Co substituting for Ni in BaIrNiSi2 (space group I-4m2) (1 in 5) was studied in r²SCAN, where its density of states within about 0.4 eV of the Fermi level equals 0.458 states/eV per atom.
Zn8Cu3CoMn4 (space group No. 69) was studied in GGA-PBEsol, where its density of states within about 0.4 eV of the Fermi level equals 0.552 states/eV per atom, its spin polarisation near the Fermi level equals -37.54 % and its largest spin moment on one atom equals 2.963 μB.
Within rVV10, Nb substituting for Ti in TiSe2 (space group C2/m) (1 in 12) is found to have a density of states within about 0.4 eV of the Fermi level of 0.422 states/eV per atom.
Sn3Ge5 (space group No. 215) was studied in revTPSS, where its density of states within about 0.4 eV of the Fermi level equals 0.076 states/eV per atom.
A neutral missing Pd atom in Pd2LaMg10 (space group No. 2) (calculated in a cell of 26 atoms) was studied in r²SCAN, where its density of states within about 0.4 eV of the Fermi level equals 0.526 states/eV per atom.
Within r²SCAN, Pd substituting for Ag (13-fold site) in Ag2Cu (space group P4/nmm) (1 in 16) is found to have a density of states within about 0.4 eV of the Fermi level of 0.278 states/eV per atom.
A neutral missing Mo atom (next to 4 Al, 2 Cu and 8 Mo) in Al2CuMo5 (space group No. 115) (calculated in a cell of 32 atoms) was studied in BEEF-vdW, where its density of states within about 0.4 eV of the Fermi level equals 0.655 states/eV per atom.
A neutral O interstitial in PtTi (space group No. 123) (calculated in a cell of 32 atoms) was studied in r²SCAN, where its density of states within about 0.4 eV of the Fermi level equals 0.903 states/eV per atom.
Within GGA-PBEsol, Ni substituting for Cu in CuPdYLa (space group No. 216) (substituted fraction x = 1/8) is found to have a density of states within about 0.4 eV of the Fermi level of 0.788 states/eV per atom.
Within r2SCAN+D3(BJ)-ATM, a neutral N interstitial in Nb2RuPd5 (space group Pbam) (32-atom cell) is found to have a density of states within about 0.4 eV of the Fermi level of 0.489 states/eV per atom.
Mn substituting for Ti in Ti2Ba2O5 (space group No. 123) (substituted fraction x = 1/8) was studied in GGA-PBEsol, where its density of states within about 0.4 eV of the Fermi level equals 0.353 states/eV per atom, its spin polarisation near the Fermi level equals -4.74 %, its net spin moment of the cell equals 2.557 μB and its largest spin moment on one atom equals 3.739 μB.
Within rMS-RPBEl, Nb substituting for Hf (site 2 of 3) in Hf6C5 (space group No. 166) (substituted fraction x = 1/18) is found to have a density of states within about 0.4 eV of the Fermi level of 0.369 states/eV per atom.
Within HSE, a neutral missing Pd atom (next to 1 In, 7 Pd and 3 Sn) in Sn2InPd8 (space group No. 71) (calculated in a cell of 33 atoms) is found to have a density of states within about 0.4 eV of the Fermi level of 0.263 states/eV per atom.
Within GGA-PBEsol, Sn substituting for Y in ThSi2-type YSi2 (space group No. 141) (substituted fraction x = 1/10) is found to have a density of states within about 0.4 eV of the Fermi level of 0.432 states/eV per atom.
Within HSE, Al6Cu2RuW (space group No. 38) is found to have a density of states within about 0.4 eV of the Fermi level of 0.352 states/eV per atom.
In3Pt7 (space group No. 2) was studied in HSE, where its density of states within about 0.4 eV of the Fermi level equals 0.385 states/eV per atom.
Bi substituting for Ta in a sheet of Hf2TaSSe5 (1 in 5) was studied in BEEF-vdW, where its density of states within about 0.4 eV of the Fermi level equals 0.246 states/eV per atom.
A neutral Cu-on-Si antisite (3-fold site) in Cu4LaCa2Si4 (space group No. 71) (calculated in a cell of 33 atoms) was studied in HISS, where its density of states within about 0.4 eV of the Fermi level equals 0.315 states/eV per atom.
Within LAK, Zr2TaSi2 (space group P4/mbm) is found to have a density of states within about 0.4 eV of the Fermi level of 0.422 states/eV per atom.
A neutral Cl vacancy in a sheet of AgBrCl (36-atom cell) was studied in HSEsol (remark: doubtful: the run may have ended in a false, metastable or unconverged electronic or spin state), where its density of states within about 0.4 eV of the Fermi level equals 0.646 states/eV per atom.
Within LDA, a neutral Ge-on-Co antisite (6-fold site) in Co7Zr4Ge6 (space group No. 229) (calculated in a cell of 34 atoms) is found to have a density of states within about 0.4 eV of the Fermi level of 0.730 states/eV per atom.
Bi2NiZr3Hf3 (space group No. 157) was studied in GGA-PBEsol, where its density of states within about 0.4 eV of the Fermi level equals 0.736 states/eV per atom.
Within HISS, Nb3Te (space group No. 223) is found to have a density of states within about 0.4 eV of the Fermi level of 0.387 states/eV per atom.
Y substituting for Rh in TiRh3 (space group Pm-3m) (1 in 24) was studied in HSE, where its density of states within about 0.4 eV of the Fermi level equals 0.550 states/eV per atom.
Hf substituting for Ti in NiTi3 (space group No. 223) (substituted fraction x = 1/24) was studied in HSE, where its density of states within about 0.4 eV of the Fermi level equals 0.838 states/eV per atom.
Co substituting for Ir (site 2 of 2) in Ir3MoZr4 (space group No. 139) (substituted fraction x = 1/12) was studied in r²SCAN, where its density of states within about 0.4 eV of the Fermi level equals 0.410 states/eV per atom, its spin polarisation near the Fermi level equals 10.57 %, its net spin moment of the cell equals 1.919 μB and its largest spin moment on one atom equals 1.754 μB.
TaNbPd10Ag4 (space group Cmmm) was studied in HSE, where its density of states within about 0.4 eV of the Fermi level equals 0.331 states/eV per atom and its energy of mixing from NbPd5Ag2 and TaPd5Ag2 in the I4/mmm structure equals 0.095 meV/atom.
La2Pd4Sb3As (space group P-4m2) was studied in MS1, where its density of states within about 0.4 eV of the Fermi level equals 0.364 states/eV per atom.
Au substituting for Pd in AgPd2Mg (space group No. 123) (substituted fraction x = 1/16) was studied in rev-vdW-DF2 (remark: doubtful: the average over energy may be far from the value at the Fermi level itself, and can even change the other way), where its density of states within about 0.4 eV of the Fermi level equals 0.336 states/eV per atom.
Within r²SCAN, Cr substituting for Pd in PdSe2 (space group Pa-3) (1 in 8) is found to have a density of states within about 0.4 eV of the Fermi level of 0.558 states/eV per atom, a spin polarisation near the Fermi level of -1.26 %, a net spin moment of the cell of 2.622 μB and a largest spin moment on one atom of 3.108 μB.
Al6Ni (space group No. 148) was studied in HSE, where its density of states within about 0.4 eV of the Fermi level equals 0.304 states/eV per atom.
Within r²SCAN, a neutral Zn vacancy (next to 2 Co) in ZrCoZn4 (space group Pmma) (24-atom cell) is found to have a density of states within about 0.4 eV of the Fermi level of 0.543 states/eV per atom.